First-principles data

KSb5S8 (space group Pc)
functional: BEEF-vdW
unit-cell edge length a: 8.681 Å
b-axis lattice constant: 20.097 Å
c: 12.710 Å
β: 132.71 degrees